Simulation summary

With WC, we obtain for 15R-zinc monosulfide (space group R3m) (starting from R3m structure 2) (remark: doubtful: it includes the strain energy of another functional's geometry) a relative energy E_rel vs. the R3m (form 1) polymorph of -0.37 meV/atom.